| formula | system | theory | nearest-neighbour distance from adsorbate Ir to surface Ir [Å] | closest C(ads)–Ir(surf) contact [Å] | length of the longest Ir-C bond within the adsorbed species [Å] | d_max(C-C) within the adsorbate [Å] |
|---|---|---|---|---|---|---|
| Ir(C2H4)2Cp adsorbed on Ir(211) precovered with 7.7 NH per nm² | supercell area of 1.82 nm² | rev-vdW-DF2 | 2.57 | 2.13 | 2.21 | 1.52 |